| Crystal | Case | Method | Remark | Energy of the valence band top measured from the vacuum level above [eV] | E_CBM − E_vac (top side) [eV] |
|---|---|---|---|---|---|
| van der Waals bilayer of MoSSe in AbA BcB registry with the Se sides of its two Se-Mo-S layers facing each other | at -2% biaxial strain, sites lettered from the bottom, anions in capitals | optB86b-vdW | not checked against measurements | -6.118 | -4.767 |